First-principles data

Sn2BiTaO6 in P4/mmm; PBEsol; E_f -1.42 eV per atom
BiVSe4 in Cmmm; PBE; DOS within ~0.2 eV of EF 0.731 states/eV per atom; spin polarization ratio near the Fermi energy 38.74 %; maximum spin magnetic moment on a single atom 1.081 Bohr magnetons
Pb2OS in P-4m2; rVV10 (remark: without LO-TO splitting); ω_max(Γ) 230 1/cm
Ga2BP3 in Imm2, under 10 GPa pressure; PBE+D4; theoretical bandgap energy 0.67 eV
Sr4SbNbO8 in C2/m; PBEsol (remark: doubtful: it includes the strain energy of another functional's geometry); E_f -2.54 eV per atom
Cd2SbCl in P3m1; PBEsol; DOS within ~0.2 eV of EF 0.229 states/eV per atom; average electron speed at the Fermi level 6.419 10⁵ m/s
HfZrSSe3 in P3m1; PBE+D3(BJ); length of lattice vector a 3.699 Å; lattice constant c 11.96 Å; calculated density 6.311 g/cc; average nearest-neighbor distance ⟨dNN⟩ 2.632 Å
Fe2Pt3Pd3 in P4mm, (001) biaxial strain, ε = +2.4%; TPSS; magnetic moment per atom 1.05 Bohr magnetons per atom
cubic barium zirconium oxide in Pm-3m, (110) biaxial strain, ε = -1.6%; PBE; elastic strain energy 7.931 meV/atom; avg. in-plane stress (+ = tension) -5.143 GPa
SnGe5Se6 in Pm, (001) biaxial strain, ε = +1%; PBEsol; length of lattice vector a 4.070 Å; cell parameter along the b axis 12.05 Å; lattice constant c 5.684 Å; calculated density 5.695 g/cc; average nearest-neighbor distance ⟨dNN⟩ 2.669 Å; distance from selenium to the closest atom in its first coordination shell 2.636 Å
cuprite red copper oxide, under 6 GPa pressure; PBEsol (remark: doubtful); volume strain εV -4.095 %
Pd5InSn in R3m; PBE; calculated density 10.12 g/cc; average nearest-neighbor distance ⟨dNN⟩ 2.682 Å; length of lattice vector a 4.503 Å; lattice constant c 21.45 Å; mean In-site bond distance (CN = 13) 2.981 Å
half-Heusler ZrCoBi; r2SCAN; effective mass of electrons 1.55 m₀
InGa3As3Sb in Cm, +1.5% uniaxial strain along [001]; r2SCAN; elastic strain energy 1.634 meV/atom; uniaxial stress σ (positive in tension) 1.410 GPa
gold dioxide in P42/mnm; LDA; E_f -0.05 eV per atom
NaBe2BO3F2 in R32; SevenNet-l3i5 (machine-learned potential) (remark: without LO-TO splitting); ω_max(Γ) 1282 1/cm